HfZrO4 (Pc), Mg on Hf's site, an ordered alloy, in its lowest form at each charge by DD-r2SCAN (remark: the supercell may bias an open shell's anisotropy; not checked against measurements) => change in formation energy per unit tensile biaxial strain in the (001) plane for charge state -1 with the Fermi level at the valence band maximum 23 meV/%, ∂E_form/∂ε for [100] uniaxial loading with free lateral relaxation, tensile strain positive, charge -1, Fermi energy at the VBM 31 meV/%
NiAs-type PtBi, (0001) top surface, current along [11-20], single crystal with fully diffuse surfaces by r2SCAN + a Boltzmann size-effect model (remark: not checked against measurements; its bulk resistivity comes from a calculation that missed its lab check) => electrical resistivity as a 5 nm thin film at 295 K 20.4 uOhm cm, electrical resistivity as a 10 nm thin film at 295 K 15.5 uOhm cm, electrical resistivity as a 20 nm thin film at 295 K 12.8 uOhm cm
amorphous Ga2O3, O atom (bonded to 3 Ga; 3.22 Å from the defect) at an O vacancy (charge +2; the missing O was bonded to 3 Ga; nearest metals Ga at 1.9 Å, Ga at 2.0 Å, Ga at 2.1 Å, Ga at 2.7 Å and Ga at 2.9 Å) by DFT (r2SCAN) (remark: not checked against measurements; a learned potential made the glass; without the cell's charged background, about 0.2 eV higher per unit of positive charge; with the core hole its sign may differ) => initial-state O 1s core-level binding energy shift relative to the O average in the defect-free film 0.05 eV, initial-state O 1s core-level binding energy shift relative to the same atom in the defect-free structure 0.06 eV
V_O + F near the interface of a-Al2O3 on a-InGaZnO4, 2.4 Å into the amorphous InGaZnO4 from interface 1 by DFT (r2SCAN) (remark: one site in one model; not checked against measurements) => energy released on binding a free F atom, with the defect in charge state +1 both before and after 6.18 eV